[r2SCAN+D3(BJ)] ordered Hf0.5Ti0.5NbO4 [No. 35] (remark: doubtful: it includes the strain energy of another functional's geometry): E_f = -3.1 eV per atom
[DFT (PBEsol)] Co5Si3 [No. 193]: length of lattice vector a = 6.512 Å, cell length c = 4.660 Å